Computed values

hexagonal BN, complex of hydrogen in an interstitial position and a boron antisite on the nitrogen site, at the measured lattice, charge 0, spin 1/2, about Cs symmetry, nucleus: B with 3 N at 1.44 to 1.45 Å, 3.96 Å from the atom with the most spin, mean of 2 alike / DD-PBE0 on HSE06 geometries / a_iso(¹¹B) 8.79 MHz / ¹¹B anisotropic hyperfine constant b (A∥ = a + 2b) 1.38 MHz / nuclear quadrupole coupling constant of ¹¹B 3.70 MHz / Voronoi spin population of the atom 0.008 electrons